DFT results

* tetragonal TiInP$_2$ (No. 123): PBEsol lowest ω$_{opt}$(Γ) (< 0 if imaginary) -75.90 cm⁻¹
* trigonal PbMg$_2$N$_2$ (No. 164), in the CaMg$_2$N$_2$ lattice: PET-OMat-S (machine-learned potential) lowest ω$_{opt}$(Γ) (< 0 if imaginary) 92.50 cm⁻¹
* In2GaSb3 (Imm2): PBEsol lowest ω$_{opt}$(Γ) (< 0 if imaginary) 39.21 cm⁻¹
* tetragonal Hf$_2$Si$_2$PI (No. 99): PET-OMAD-S (machine-learned potential) lowest ω$_{opt}$(Γ) (< 0 if imaginary) 72.25 cm⁻¹
* trigonal ordered Si$_{0.125}$Ge$_{0.875}$ (No. 156), -1.5% strain applied along the [0001] axis: PBEsol lowest ω$_{opt}$(Γ) (< 0 if imaginary) 47.09 cm⁻¹
* rhombohedral Zr$_3$Si$_3$N$_8$ (No. 166): PET-OMat-S (machine-learned potential) lowest ω$_{opt}$(Γ) (< 0 if imaginary) -147.5 cm⁻¹
* Al8Se5S3 (P3m1), on the lattice of Ga8Se5S3: PBE+D3(BJ) lowest ω$_{opt}$(Γ) (< 0 if imaginary) 18.35 cm⁻¹
* rhombohedral magnesium tin nitride (No. 160): LDA lowest ω$_{opt}$(Γ) (< 0 if imaginary) 120.3 cm⁻¹
* hexagonal KPb$_2$PCl$_2$ (No. 187), at 8 GPa: PET-MAD-S 1.6 (machine-learned potential) lowest ω$_{opt}$(Γ) (< 0 if imaginary) 55.40 cm⁻¹
* InSnTe2 (P4/mmm), -0.5% biaxial strain in the (001) plane: PBEsol lowest ω$_{opt}$(Γ) (< 0 if imaginary) 30.92 cm⁻¹
* CuAlI$_4$, 2D sheet, +0.5% equibiaxial in-plane strain: PBE+D3(BJ) lowest ω$_{opt}$(Γ) (< 0 if imaginary) -75.25 cm⁻¹
* tetragonal sodium lanthanum titanate (No. 121), biaxial ε$_∥$ = +1.2%, (001) plane: PBEsol lowest ω$_{opt}$(Γ) (< 0 if imaginary) -109.0 cm⁻¹, average ε$_∞$ 6.626, polarization-averaged long-wavelength refractive index 2.574, refractive index difference n$_e$ − n$_o$ 0.046
* Ga2SeS, sheet: PBEsol lowest ω$_{opt}$(Γ) (< 0 if imaginary) 60.42 cm⁻¹
* Zn3Pt3Si2 (Pmmm): MACE-MPA-0 (machine-learned potential) lowest ω$_{opt}$(Γ) (< 0 if imaginary) -48.02 cm⁻¹
* rhombohedral zinc germanium nitride (No. 160): PW91 lowest ω$_{opt}$(Γ) (< 0 if imaginary) 119.4 cm⁻¹
* RuNiCu (P3m1): SevenNet-0 (machine-learned potential) lowest ω$_{opt}$(Γ) (< 0 if imaginary) 99.48 cm⁻¹
* hexagonal CaBPF$_{10}$ (No. 189): PET-MAD-S 1.6 (machine-learned potential) lowest ω$_{opt}$(Γ) (< 0 if imaginary) -53.60 cm⁻¹
* cubic SrCaHfBiO$_6$ (No. 216): PET-OMat-S (machine-learned potential) lowest ω$_{opt}$(Γ) (< 0 if imaginary) -216.8 cm⁻¹
* CaSi2 (P-3m1), on the lattice of BaSi2: PET-OMat-S (machine-learned potential) lowest ω$_{opt}$(Γ) (< 0 if imaginary) 124.7 cm⁻¹
* hexagonal ordered W$_{0.5}$Mo$_{0.5}$Se$_2$ (No. 187), biaxial ε$_∥$ = -1.2%, (0001) plane: PET-OMAD-S+D3(BJ) (machine-learned potential) lowest ω$_{opt}$(Γ) (< 0 if imaginary) 31.03 cm⁻¹
* Ge3Si3N8 (P-6), +1.5% biaxial strain in the (0001) plane: PBE lowest ω$_{opt}$(Γ) (< 0 if imaginary) 138.0 cm⁻¹, average ε$_∞$ 4.764, polarization-averaged long-wavelength refractive index 2.183, refractive index difference n$_e$ − n$_o$ -0.003
* rhombohedral Zn$_6$Se$_5$Te (No. 146): PET-OMAD-S (machine-learned potential) lowest ω$_{opt}$(Γ) (< 0 if imaginary) 48.34 cm⁻¹
* tetragonal NaAuSe (No. 129): PET-MAD-S 1.6 (machine-learned potential) lowest ω$_{opt}$(Γ) (< 0 if imaginary) -70.10 cm⁻¹
* trigonal HgZn$_5$SeTe$_5$ (No. 156): PET-MAD-S 1.6 (machine-learned potential) lowest ω$_{opt}$(Γ) (< 0 if imaginary) 21.78 cm⁻¹
* tetragonal ordered Hf$_{0.5}$Zr$_{0.5}$Se$_2$ (No. 115): r2SCAN+D3(BJ)+SOC (remark: doubtful) lowest ω$_{opt}$(Γ) (< 0 if imaginary) -49.74 cm⁻¹
* rhodium dioxide, 2D sheet: PET-OMat-S (machine-learned potential) lowest ω$_{opt}$(Γ) (< 0 if imaginary) 458.1 cm⁻¹
* tetragonal Sr$_3$ZrTiO$_7$ (No. 107): MACE-MPA-0 (machine-learned potential) lowest ω$_{opt}$(Γ) (< 0 if imaginary) -196.7 cm⁻¹
* MnRu2Co (Imm2): PET-OMat-S (machine-learned potential) lowest ω$_{opt}$(Γ) (< 0 if imaginary) -82.55 cm⁻¹
* rhombohedral tin triphosphide (No. 166), +4.5% strain applied along the [0001] axis: PBEsol lowest ω$_{opt}$(Γ) (< 0 if imaginary) 71.83 cm⁻¹
* orthorhombic SiS2 (Ibam): r2SCAN+D4 lowest ω$_{opt}$(Γ) (< 0 if imaginary) 77.11 cm⁻¹, average ε$_∞$ 3.869, polarization-averaged long-wavelength refractive index 1.967
* orthorhombic ordered W$_5$Ge$_{0.5}$Si$_{2.5}$ (No. 42): PET-MAD-S 1.6 (machine-learned potential) lowest ω$_{opt}$(Γ) (< 0 if imaginary) 96.50 cm⁻¹
* tetragonal Ba$_2$PbP$_2$ (No. 115): MACE-MPA-0 (machine-learned potential) lowest ω$_{opt}$(Γ) (< 0 if imaginary) 33.09 cm⁻¹